3C-SiC (F-43m), vacancy of Si next to interstitial H, 3C polytype, charge -1, spin 1, about C3v symmetry, nucleus: C with 4 Si at 1.88 to 1.91 Å, 2.97 Å from the atom with the most spin, mean of 6 alike; PBEsol on HSE06 geometries; ¹³C Fermi contact term a 6.24 MHz; axial component b of the carbon-13 hyperfine tensor (A∥ = a + 2b) 1.92 MHz; net spin within the atom's Voronoi cell 0.036 electrons
diamond (carbon), complex formed by interstitial C and interstitial C, charge -1, spin 1/2, about C1 symmetry, nucleus: C with 3 C at 1.49 to 1.54 Å, with the most spin; r²SCAN on HSE06 geometries (remark: in a test radical the isotropic part was over 25% off the all-electron value); ¹³C Fermi contact term a 246 MHz; axial component b of the carbon-13 hyperfine tensor (A∥ = a + 2b) 36.3 MHz